DFT results

Q: What does HSE06 hybrid DFT give for a defect pair of Mg on the Si site and F in an interstitial position (Mg_Si–F_i) in 4H-SiC (4H polytype, charge +1, spin 1, on the quasi-cubic site of Si, about Cs symmetry, nucleus: F with 1 C at 1.45 Å and 1 Mg at 1.78 Å, part of the defect, 2.53 Å from the atom with the most spin) (remark: in a test radical the isotropic part was over 25% off the all-electron value)?
A: The isotropic ¹⁹F hyperfine coupling constant is 40.6 MHz and the anisotropic ¹⁹F hyperfine constant b (A∥ = a + 2b) is 19.8 MHz.